Simulation summary

Mo adatom on pseudomorphic 2 ML Zn/Cu(111) by r2SCAN+rVV10 (remark: functionals disagree on its spin; the added element's arrangement is assumed) => distance to the nearest Zn atom (at the easiest hop's saddle) 2.65 Å, height above the clean surface's outermost atom (at the easiest hop's saddle) 1.99 Å, Bader charge (at the easiest hop's saddle) 0.32 e, magnitude of its Hirshfeld spin moment (at the easiest hop's saddle) 4.39 μB